RPBE-D3//r²SCAN+rVV10 predicts that InMe3 adsorbed on chlorinated monoclinic HfO2(-111), with 2.3 terminal Cl and 6.9 bridging Cl per nm² (coverage 0.76 per nm², reacted: split into InCH3 (unbound) and C2H6 (unbound), 2 In-C bonds opened and 1 C-C bond formed) (remark: not checked against measurements; other products may be lower) has a reaction energy for chemisorption from the gas, with reaction at the surface (negative = exothermic) of -0.98 eV.
PBEsol ΔSCF on r²SCAN+rVV10 geometries predicts that a C atom (in C5H5Co; bonded to H, 2 C and Co; one of 5 alike) of reacted CoCp(CO)2 (split into C5H5Co (on Ir) and 2 × CO (on Ir)) on pristine Ir(111) (at a coverage of 0.98/nm²) (remark: its lab check passed, but had no case like this; other products may be lower) has a C 1s BE (vs. EF, one-point calibration to experiment) of 284.12 eV.